Calculated properties

- monoclinic HfO2 (P21/c), interstitial C, net spin 1 μB at charge +3 and 0 μB at charge +2, in a metastable form at charge +3: HISS (remark: one charge is never the lowest (negative U); the host also self-traps holes; such values missed their lab check) vertical excitation energy from the VBM to the defect level, initial charge state +3 3.11 eV